First-principles data

Calculations on Ru5Pt3Al8 [Pm-3m] with HSE06 (remark: doubtful: it includes the strain energy of another functional's geometry) yield an E_f of -1.12 eV per atom.
Calculations on an orthorhombic TaNiB(001) slab [#63] (7.6 Å thick film) with r²SCAN yield a workfunction of 4.36 eV.
With r²SCAN, we obtain for an orthorhombic Ba4P2O(110) slab [#64] (16.2 Å thick film) an ionization potential (IP) of 2.56 eV.
Calculations on cubic CsKLiAlH6 [#216] with PBEsol yield a crystallographic density Dx of 2.695 g cm⁻³, an average nearest-neighbor distance ⟨dNN⟩ of 2.054 Å, a unit-cell edge length a of 8.054 Å, a mean K–neighbor distance (12 nearest neighbors) of 2.855 Å and a mean Cs–neighbor distance (12 nearest neighbors) of 2.855 Å.
With LDA, we obtain for V_In⁰ (site 2 of 2) in orthorhombic AgCuIn4 [#66] (36 atoms/cell) a N(E) within ~0.4 eV of EF of 0.361 states/eV per atom.
Calculations on a cubic MgLaZnIn(110) slab [#216] (12.8 Å thick film) with MS-B86bl yield a workfunction of 3.60 eV.
Calculations on V_Ga⁰ (site 5 of 5) in trigonal InGa5P3As3 [#156] (relative to the pure elements, supercell of 36 atoms) with SCAN+rVV10 (remark: doubtful: it includes the strain energy of another functional's geometry) yield a formation energy E_f of 3.58 eV.
With HSE06, we obtain for Ta_Mo in scheelite-type strontium molybdate [#88] (1 in every 4 substituted) a net spin magnetization integrated over the cell of 1 Bohr magnetons.
With HSE06, we obtain for Si_As in rhombohedral Li4SrAs2 [#166] (1 in every 14 substituted) a calculated maximum bandgap in the neighbourhood of the Fermi energy of 1.223 eV and a calculated E_gap (HOMO-LUMO) of 0.000 eV.
Calculations on InGaS2 [I4/mcm] with SCAN (remark: doubtful: it includes the strain energy of another functional's geometry) yield an E_f of -0.64 eV per atom.
With PET-OMat-S (machine-learned potential), we obtain for a rhombohedral CaHgBr2(11-20) slab [#166] (4.1 Å thick film) a γ_surf of 0.12 J/m2.
With PBEsol+DMFT, we obtain for VFePt2 [P4/mmm] a maximum long-time d-shell magnetic moment in the paramagnetic phase of 1.787 Bohr magnetons and a largest equal-time local magnetic moment of any d shell of 2.402 Bohr magnetons.
Calculations on a rhombohedral SrAgIn2(11-20) slab [#166] (4.7 Å thick film) with optPBE-vdW yield a N(E) within ~0.2 eV of EF of 1.038 states/eV per atom.
Calculations on Te_Br in monoclinic H4MnO2Br2 [#12] (1 in every 8 substituted) with PBEsol (remark: not the ground state) yield a substitutional energy of 2.22 eV.
With WC, we obtain for a tetragonal La2ScAg(110) slab [#99] (10.0 Å thick film) a calculated energy gap of 0.00 eV.
With r²SCAN, we obtain for the (110) surface of Ru2GeSn [P4/mmm] (6.5 Å film) a workfunction of 4.65 eV.